formula; symmetry; functional; remark; B/G; longitudinal wave velocity [km/s]; shear-wave speed c_s [km/s]; average sound speed v_avg [km/s]; Debye temperature (Θ_D) [K]; lower limit of lattice thermal conductivity [W m⁻¹ K⁻¹]
CuAuZnAl; F-43m; r2SCAN meta-GGA; metallic, and in good metals electrons carry most of the heat; 5.12; 4.15; 1.63; 1.85; 227; 0.70
CoRu3Si4Sr2; P-4m2; r2SCAN meta-GGA; metallic, and in good metals electrons carry most of the heat; 1.23; 5.35; 3.34; 3.68; 419; 0.98